Calculated properties

SCAN run on WMo3S3Te5 (Cm) (remark: doubtful: it includes the strain energy of another functional's geometry) finished: enthalpy of formation = -0.45 eV/atom
LAK run on BiSb3STe5 (R3m, no. 160) (remark: doubtful: it includes the strain energy of another functional's geometry) finished: enthalpy of formation = -0.02 eV/atom
PET-OMAD-S (machine-learned potential) run on SiSb2 (Pa-3, no. 205) finished: enthalpy of formation = 0.20 eV/atom
PBE run on Ti2SrCaO6 (P4/mmm, no. 123) (remark: doubtful: it includes the strain energy of another functional's geometry) finished: enthalpy of formation = -3.10 eV/atom